Crystal & Case & Method & Remark & ²⁹Si principal hyperfine coupling constant (smallest in magnitude) [MHz] & Intermediate-magnitude principal value of the ²⁹Si hyperfine tensor [MHz] & Largest-magnitude principal value of the ²⁹Si hyperfine tensor [MHz] \\
\hline
diamond cubic elemental silicon & complex of a F interstitial and substitutional S (F_{i}–S_{Si}), charge 0, spin 1/2, about Cs symmetry, nucleus: Si with 1 S at 2.31 Å and 3 Si at 2.33 to 2.36 Å, 3.96 Å from the atom with the most spin & hybrid DFT (HSE06) & probably depends on the cell's size; sensitive to the k-mesh; the isotropic part lacks core polarization & -1.63 & -1.70 & -18.4 \\